{"formula": "TiP2S6", "sg": "Fdd2, No. 43", "xc": "PBEsol, Reuss's bound at 300 K", "Reuss lower bound on the bulk modulus at T = 300 K from GGA-PBEsol [GPa]": 8.2}
{"formula": "Cu4MgDy", "sg": "F-43m, No. 216", "xc": "PBEsol, Reuss's bound at 300 K", "Reuss lower bound on the bulk modulus at T = 300 K from GGA-PBEsol [GPa]": 101.1}
{"formula": "AlCuY", "sg": "P-62m, No. 189", "xc": "PBEsol, Reuss's bound at 300 K", "Reuss lower bound on the bulk modulus at T = 300 K from GGA-PBEsol [GPa]": 86.3}
{"formula": "Sc3B2N3", "sg": "Cmmm, No. 65", "xc": "PBEsol, Reuss's bound at 300 K", "Reuss lower bound on the bulk modulus at T = 300 K from GGA-PBEsol [GPa]": 200}
{"formula": "GaAuLi", "sg": "P6_3/mmc, No. 194", "xc": "PBEsol, Reuss's bound at 300 K", "Reuss lower bound on the bulk modulus at T = 300 K from GGA-PBEsol [GPa]": 70.8}